Simulation summary

According to HSE06, Os on Si's site in beta-Si3N4 [P63/m] (in its lowest form at each charge) (remark: not checked against measurements) has a defect relaxation volume for q = 0 of 6.7 Å3, a rate of change of formation energy with (001) in-plane biaxial tensile strain at charge 0 of -111 meV/%, a rate of change of the formation energy with uniaxial-stress tensile strain along [100], q = 0, lowest value over orientations of -105 meV/% and a strain derivative of the defect formation energy for uniaxial stress along [100] (tensile strain positive), charge state 0, maximum over defect orientations of 21 meV/%.

According to LAK on r2SCAN geometries, an H atom (neighbours In at 1.82 Å (which has 5 O), In at 1.97 Å (4 O); nearest O at 2.63 and 2.90 Å) at an O vacancy holding two H (charge 0; as two H on metals; the missing O was bonded to 4 In; nearest metals In at 1.9 Å, In at 2.2 Å, In at 2.4 Å, In at 2.4 Å and Ga at 3.4 Å) in amorphous In-Ga-Zn oxide (In:Ga:Zn = 3:1:2) (remark: such values missed their lab check, which had only other elements; a learned potential made the glass) has a C_Q (e²qQ/h) of ²H of 0.069 MHz and a ηQ of 0.10.

At the r²SCAN level, the vacancy-fluorine pair (V_Si–F_O) in quartz (O2Si) [P3221, No. 154] (charge -1, atom: Si with 5 O at 1.67 to 1.83 Å and 1 Si at 2.50 Å, 1.8 Å from the defect) shows a ground-state Bader charge of Si of 3.22 e and a Si Bader charge variation ΔQ with respect to the perfect lattice of -0.01 e.

According to r²SCAN, an O atom (bonded to 1 In and 2 Ga; 2.73 Å from the defect) at an O vacancy (charge +2; the missing O was bonded to 3 In; nearest metals In at 2.2 Å, In at 2.3 Å, In at 2.4 Å, Zn at 2.8 Å and Ga at 3.4 Å) in non-crystalline InGaZnO4 formed by cooling at 3 kelvin per picosecond (remark: such values missed their lab check; a learned potential made the glass; includes a lasting rearrangement of the glass) has a C_Q (e²qQ/h) of ¹⁷O of 6.23 MHz and a ηQ of 0.43.

At the r2SCAN+rVV10 level, the band of the rock of CH3 bonded to Si (mixed with the antisymmetric Si-C stretch of CH3 bonded to Si; the 3rd highest in wavenumber of 3 such; 3 modes per cell) at the reacting site after the step O-H* + SiMe3(NMe2) → O-SiMe3* + HNMe2 on hydroxylated (111) surface of bixbyite In2O3 with a bridging OH density of 3.4 nm⁻² (1.8 nm² surface cell) (remark: such values missed their lab check in r2SCAN+rVV10; noisy force constants; the product may have lower forms) shows an ω_harm (lowest mode of the band) of 664 cm⁻¹ and a maximum harmonic wavenumber among the band's modes of 686 cm⁻¹.

According to LAK on r2SCAN geometries, Te-doped InP (F-43m, 6.25% of P sites substituted, 1.2×10²¹ cm⁻³) (ordered neutral dopants, r2SCAN+rVV10 lattice parameters of the pristine host, spin-orbit coupling neglected) (remark: not checked against measurements) has a conduction band edge shift ΔEc on doping (lowest split level) of -0.050 eV, a spectral weight of the lowest level formed by splitting of the conduction band edge Ec of 92 %, a shift with doping of the next-to-lowest level of the split conduction band minimum (CBM) of 0.478 eV and a spectral weight of the second-lowest level of the split conduction band edge of 7 %.

According to PBE0-D3(BJ)//ωB97X-D3(BJ), gaseous AsH2(NHMe) (name: (methylamino)arsine) (remark: not checked against measurements) has an ionisation energy (vertical) of 9.00 eV and an adiabatic ionization energy of 8.07 eV.

According to r2SCAN+rVV10, polar orthorhombic HfO2 with both Si substitution (6.25% of cation sites) and uncompensated O-site vacancies (1.56% of O sites) (σ = 0, single SQS configuration, Hf30Si2O63) has an effective coordination number around Si of 5.3, a mean Si bond length of 1.798 Å, an effective coordination number around Hf of 6.4, a mean Hf bond length of 2.119 Å, an effective coordination number around O of 3.1 and a mean O bond length of 2.082 Å.

At the HSE06 on r2SCAN geometries level, an O atom (bonded to 2 In and 2 Zn; 3.80 Å from the defect) at interstitial H (charge +1; as a hydroxyl; nearest metals Zn at 2.4 Å, Zn at 2.5 Å, Zn at 2.7 Å, Ga at 2.9 Å and In at 2.9 Å) in amorphous InGaZnO_x (In/Ga/Zn molar ratio 1/3/6) (remark: such values missed their lab check; a learned potential made the glass) shows a C_Q (e²qQ/h) of ¹⁷O of -2.14 MHz.

At the r2SCAN+rVV10 level, the etch step (*Si)(*SiH)2SiH + HF(g) + H2O(g) → (*Si)(*SiH)SiHF + *SiH2 + H2O(g) (HF breaking the Si-Si chain bond, with H2O as the proton's relay) on Si(110) with a monolayer of H (one on each outermost Si atom) (cell area 1.25 nm²) shows a zero-point vibrational energy (ZPVE) correction to the barrier height from the adsorbed state of -0.08 eV, a zero-point energy difference, transition state minus isolated reactants of 0.06 eV, a zero-point contribution to the pre-reaction co-adsorption energy of the two molecules of 0.14 eV and a ZPE contribution to the overall reaction energy (reactants and products both separated) of 0.05 eV.

At the optB88-vdW//r2SCAN+rVV10 level, (cyclopentadienyl)tris(dimethylamido)hafnium adsorbed on a full inhibitor layer of butyl(dimethylamino)dimethylsilane (bound by SiMe2(nBu)(NMe2) + H* → SiC6H15* + C2H7N; 2.5 per nm²) on a-HfO2 with an OH site density of 6.7 sites/nm² (surface cell area 1.19 nm²) (remark: not checked against measurements; one patch of a glass that a learned potential made) shows an energy of molecular adsorption, with negative values meaning bound of -1.07 eV.

According to harmonic transition-state theory on RPBE//rev-vdW-DF2, the reaction Hf(NH)Br2* → Hf(NH)Br* + Br* on Hf/N-terminated HfN(100) (remark: the program warned about an electronic state) has a log10(k1/s⁻¹), forward step, T = 200 °C of 8.1, a log10(k1/s⁻¹), forward step, T = 300 °C of 8.8, a log10(k1/s⁻¹), forward step, T = 400 °C of 9.4 and a log10 of the backward rate constant in site⁻¹ s⁻¹ at 300 °C and unit coverages of 6.7.

At the ωB97M-V//ωB97X-D3(BJ) level, the gas-phase dissociative ionization e⁻ + AlMe2(Me-amd) → AlMe(Me-amd)⁺ + CH3 + 2 e⁻ (Me-amd: N,N'-dimethylacetamidinato) (remark: not checked against measurements) shows a thermodynamic threshold energy at 0 K of 8.53 eV.

According to r²SCAN, a Zn atom (bonded to 4 O; 3.96 Å from the defect) at an O vacancy holding one H (charge -1; as H on metal; the missing O was bonded to 2 Ga and 1 Zn; nearest metals Ga at 1.6 Å, Ga at 1.7 Å, Zn at 2.1 Å, Zn at 2.6 Å and Zn at 3.5 Å) in amorphous GaZnO_x (Ga/Zn = 1/2) (remark: such values missed their lab check; a learned potential made the glass; metals trap two of the electrons, and in HSE06 such forms are almost never as stable as charge +1) has a ⁶⁷Zn quadrupole coupling constant (C_Q) of 33.1 MHz and a ηQ of 0.82.

According to harmonic transition-state theory on r2SCAN+rVV10//rev-vdW-DF2, the reaction Al(dmap)(CH3)* → Al(dmap)* + CH3* on Cu(111) (dmap: 1-dimethylamino-2-propoxide) (remark: the same calculation in rev-vdW-DF2 missed its lab check on barriers) has a log10(k1/s⁻¹), forward step, T = 200 °C of 5.2, a log10(k1/s⁻¹), forward step, T = 300 °C of 6.5, a log10(k1/s⁻¹), forward step, T = 400 °C of 7.5 and a log10 of the backward rate constant in site⁻¹ s⁻¹ at 300 °C and unit coverages of 9.2.

According to r2SCAN-D4//ωB97X-D3(BJ), the gas-phase dissociative electron attachment e⁻ + MoF3(NH2) → MoF3 + NH2⁻ (remark: not checked against measurements) has a thermodynamic threshold energy at 0 K of 2.40 eV.

According to rev-vdW-DF2, adsorbed SiH3SiH2SiH2 on NiSi(111) (mixed Ni/Si termination, 2.6 Si/nm² preadsorbed) (supercell area of 1.16 nm²) has a net atoms-in-molecules (AIM) charge of the adsorbate of 0.11 e, a work function change upon adsorption, ΔΦ of -0.18 eV and a wavenumber of the stiffest harmonic adsorbate mode of 2152 cm⁻¹.

At the optB88-vdW//r2SCAN+rVV10 level, the reaction Hf(OtBu)4 → C16H35HfO4* + H* (by C-H scission; Hf(OtBu)4 = tetrakis(tert-butoxo)hafnium) at a full inhibitor layer of pyridine (bound by pyridine → pyridine*; 2.5 per nm²) on clean Ru(0001) surface (surface cell area 1.57 nm²) (remark: not checked against measurements; the inhibitors move aside, over an unknown barrier) shows a ΔETS (vs. separated reactants) of 0.82 eV, a transition-state energy relative to the adsorbed state of 2.22 eV, a ΔETS, inhibited minus uninhibited surface, each at its best site of 2.54 eV and a reaction energy from the separated reactants to the adsorbed products of 0.15 eV.

At the r2SCAN-D4//ωB97X-D3(BJ) level, dissociative electron attachment to gas-phase CF3CO yielding F⁻ and CF2CO (parent molecule: trifluoroacetyl radical) (remark: not checked against measurements) shows a thermodynamic threshold energy at 0 K of 0.64 eV.

According to rev-vdW-DF2, Mo(N(CH3)2)3 adsorbed on Si-terminated hexagonal MoSi2(10-11) has a shortest Mo-Si distance (adsorbate Mo, surface Si) of 2.42 Å, a shortest bond between an Mo atom of the adsorbate and an Mo atom of the surface of 2.93 Å, a shortest N-Si distance (adsorbate N, surface Si) of 1.82 Å, a longest Mo-N bond length in the adsorbate of 2.40 Å and a longest C-N bond length in the adsorbate of 1.48 Å.

At the RPBE//r2SCAN+rVV10 level, the reaction SiMe3* → SiMe2* + Me* (further dissociation; following SiMe3(NMe2) → SiMe3* + NMe2*; the grafted Si is bonded to three Co of the surface) on bare Co(0001) (0.84 nm² cell) (remark: not checked against measurements) shows a ΔrE of 0.33 eV and a ΔE_rxn, product at the best site found of 0.02 eV.

At the r2SCAN+rVV10 level, erbium-doped wurtzite GaN (25% of cation sites) (σ = 0, single SQS configuration, Ga36Er12N48) shows an average Born effective charge of Ga perpendicular to the c axis of 2.70 e, a mean Z*33 of Ga (3 ∥ c) of 2.78 e, an average Born effective charge of Er perpendicular to the c axis of 3.00 e, a mean Z*33 of Er (3 ∥ c) of 3.35 e, an average Born effective charge of N perpendicular to the c axis of -2.77 e and a mean Z*33 of N (3 ∥ c) of -2.92 e.

According to optB88-vdW//r2SCAN+rVV10, the reaction [CHO2]* + HfCp(NMe2)3 → NMe2* + [CHO2]Hf(C5H5)(NMe2)2* (HfCp(NMe2)3 = (cyclopentadienyl)tris(dimethylamido)hafnium) at a full inhibitor layer of HCOOH (bound by HCOOH → CHO2* + ½ H2; 7.4 per nm²) on bare W(110) (1.48 nm² cell) (remark: not checked against measurements; from a constrained structure, not a true saddle) has a ΔETS (vs. separated reactants) of 4.11 eV and a transition-state energy relative to the adsorbed state of 5.10 eV.

At the optB88-vdW//rev-vdW-DF2 level, the formation of CH2CCH2* and C* from CH2C(C)CH2* on the Mo/N-terminated (001) facet of β-phase Mo2N (remark: not checked against measurements) shows an energy change of the surface reaction, each species adsorbed on its own of -0.26 eV.